Computed values

Crystal & Case & Theory & Remark & Free-carrier-to-dopant ratio n$_{free}$/N$_{dop}$ (carriers in host bands) \\
\hline
3C-SiC (space group F-43m) with 1.56% of the Si atoms replaced by Pb (7.6×10²⁰ cm⁻³) & regularly spaced neutral dopants, constrained to the pristine r2SCAN cell, no SO coupling & TASK on r2SCAN geometries & not checked against measurements & 0.00 \\
bulk InAs (F-43m) in which 3.12% of the arsenic sites are occupied by nitrogen (impurity density 5.6×10²⁰ cm⁻³) & neutral dopant repeated periodically, cell clamped at the dopant-free r2SCAN+rVV10 lattice, SO coupling ignored & TASK on r2SCAN geometries & not checked against measurements & 0.00 \\
2H-MoS2 (P63/mmc) with Fe on 4.17% of the Mo sites (7.7×10²⁰ cm⁻³) & bulk layered crystal, periodic array of neutral dopants, at the undoped r2SCAN+rVV10 lattice, site symmetry mm2, no spin-orbit coupling & LAK on r2SCAN+rVV10 geometries & not checked against measurements; another form is close in energy, and other methods may prefer it; one dopant per cell can't show mixed charge states & 0.00 \\
bulk GaAs (F-43m) in which 3.12% of the gallium sites are occupied by thallium (impurity density 6.9×10²⁰ cm⁻³) & regularly spaced neutral dopants, constrained to the pristine r2SCAN cell, no SO coupling & LAK on r2SCAN geometries & not checked against measurements & 0.00 \\